Simulation summary

CH3F on hydroxylated α-cristobalite SiO2(101) with 4.9 Q3 silanols per nm², intact molecule, surface coverage 0.61 nm^-2 | r²SCAN+rVV10 (remark: this method missed its lab check) | adsorbate binding energy Eb (more negative = stronger binding): -0.43 eV
acetic acid adsorbed on bare monoclinic HfO2(-111), intact molecule, surface coverage 0.76 nm^-2 | HSE06-D3//r²SCAN+rVV10 (remark: at best metastable, as a reacted form is lower in r2SCAN+rVV10) | adsorbate binding energy Eb (more negative = stronger binding): -1.66 eV
SiI3N(C(CH3)(NCH(CH3)2))(CH(CH3)2) on the Ni/Si-terminated NiSi(111) surface | r²SCAN+rVV10//rev-vdW-DF2 (remark: the same calculation in rev-vdW-DF2 missed its lab check; a lower, chelated state may have been missed) | adsorption energy ΔE_ads (exothermic negative): -0.87 eV | formation energy referenced to gas-phase CH4, NH3, SiH4, HI and H2: 4.05 eV
GaMe3 adsorbed on hydroxylated monoclinic ZrO2(-111), with 4.5 bridging OH per nm², intact molecule, surface coverage 0.75 nm^-2 | ωB97M-V//r²SCAN+rVV10 (remark: not checked against measurements; a bond of the surface opens) | adsorbate binding energy Eb (more negative = stronger binding): -1.37 eV
dicobalt hexacarbonyl tert-butylacetylene adsorbed on Si(100)-(2×1), with one H on each dimer atom, intact molecule, surface coverage 0.42 nm^-2 | RPBE-D3//r²SCAN+rVV10 (remark: not checked against measurements) | adsorbate binding energy Eb (more negative = stronger binding): -0.56 eV
HF adsorbed on fluorinated MgO(111), with 13.1 bridging F per nm², intact molecule, surface coverage 1.09 nm^-2 | r²SCAN+rVV10 (remark: not checked against measurements) | adsorbate binding energy Eb (more negative = stronger binding): -0.16 eV
NMe3 adsorbed on amorphous Si2N2O with 1.7 NH2, 3.4 OH and 3.4 NH per nm², intact molecule, surface coverage 0.85 nm^-2 | RPBE-D3//r²SCAN+rVV10 (remark: not checked against measurements; one small patch, and a learned potential made the glass; the surface is metastable, as it has a lower form) | adsorbate binding energy Eb (more negative = stronger binding): -0.62 eV
HN(CH3)2 adsorbed on Si-terminated hexagonal MoSi2(10-11) | RPBE//rev-vdW-DF2 (remark: the same calculation in rev-vdW-DF2 missed its lab check) | adsorption energy ΔE_ads (exothermic negative): -0.43 eV | formation energy relative to CH4(g), NH3(g) and H2(g): 1.76 eV
WOF2 on W(110) | RPBE//rev-vdW-DF2 (remark: the same calculation in rev-vdW-DF2 missed its lab check) | adsorption energy ΔE_ads (exothermic negative): -3.61 eV | formation energy taking W(s), HF(g), H2O(g) and H2(g) as the reference states: -2.47 eV
cyclo[CH2CH2CH2CH2CHCH] surface species on molybdenum (111) | optB88-vdW//rev-vdW-DF2 (remark: the same calculation in rev-vdW-DF2 missed its lab check) | adsorption energy ΔE_ads (exothermic negative): -1.52 eV | E_f (vs. CH4(g), H2(g)): 3.69 eV
NH2 precursor or reactant on an unpassivated α-Al2O3(0001) surface, intact molecule, surface coverage 0.73 nm^-2 | ωB97M-V//r²SCAN+rVV10 (remark: not checked against measurements) | adsorbate binding energy Eb (more negative = stronger binding): -1.45 eV
Pt(MeCp)Me3 adsorbed on bare anatase TiO2(101), intact molecule, surface coverage 0.86 nm^-2 | RPBE-D3//r²SCAN+rVV10 (remark: not checked against measurements) | adsorbate binding energy Eb (more negative = stronger binding): -0.93 eV
aniline adsorbed on a free monolayer of MoS2, with one top S in 16 missing, coverage 0.72 per nm², intact | rev-vdW-DF2//r²SCAN+rVV10 (remark: not checked against measurements) | adsorbate binding energy Eb (more negative = stronger binding): -0.61 eV
SiH3(NMe2) adsorbed on bare Ge(100), with buckled dimers (p(2×2)), intact molecule, surface coverage 0.78 nm^-2 | HSE06-D3//r²SCAN+rVV10 (remark: the same calculation in r2SCAN+rVV10 missed its lab check) | adsorbate binding energy Eb (more negative = stronger binding): -1.55 eV
H2O adsorption on clean P6_3mc ZnO(10-10), intact molecule, surface coverage 0.75 nm^-2 | RPBE-D3//r²SCAN+rVV10 | adsorbate binding energy Eb (more negative = stronger binding): -1.14 eV
Pt(MeCp)Me3 adsorbed on hydroxylated rutile SnO2(110), with 4.7 terminal OH and 4.7 bridging OH per nm², coverage 0.78 per nm², intact | rev-vdW-DF2//r²SCAN+rVV10 (remark: not checked against measurements; the gap nearly closes, so it's sensitive to the cell and method; depends on the slab's thickness) | adsorbate binding energy Eb (more negative = stronger binding): -0.56 eV